Formula; Symmetry; Functional; Lowest optical phonon at the zone centre (negative if imaginary) [cm⁻¹]; Mean electronic relative permittivity; Mean linear thermal expansion coefficient at 300 K [10⁻⁶/K]; Thermal expansion coefficient across the c axis at 300 K [10⁻⁶/K]; Thermal expansion coefficient along the c axis at 300 K [10⁻⁶/K]; Mean Grüneisen parameter at 300 K
KInS2; No. 160; DFT (PBEsol); 94.01; 5.611; 16.67; 14.23; 21.54; 1.447